Simulation summary

At the HSE06 hybrid DFT level, H-decorated O vacancy near the interface of amorphous HfO<sub>2</sub> on amorphous InGa<sub>3</sub>Zn<sub>2</sub>O<sub>8</sub> (d<sub>int</sub> = 1.0 Å (in a-HfO<sub>2</sub>, from interface #1)) (remark: one site in one model; includes a wider rearrangement of the stack; a lower structure may be missing; the passivant doesn't stay bonded at the defect; not checked against measurements) shows an E<sub>b</sub> (positive if bound) vs. interstitial H 3.8 Å into amorphous HfO<sub>2</sub>, E<sub>F</sub> at the valence band maximum of amorphous InGa<sub>3</sub>Zn<sub>2</sub>O<sub>8</sub> of -0.47 eV, an E<sub>b</sub> (positive if bound) vs. interstitial H 3.8 Å into amorphous HfO<sub>2</sub>, E<sub>F</sub> at mid-gap of amorphous InGa<sub>3</sub>Zn<sub>2</sub>O<sub>8</sub> of -0.47 eV and a binding energy (positive if bound) relative to interstitial H 3.8 Å into the amorphous HfO<sub>2</sub>, Fermi level at the CBM of amorphous InGa<sub>3</sub>Zn<sub>2</sub>O<sub>8</sub> of -0.47 eV.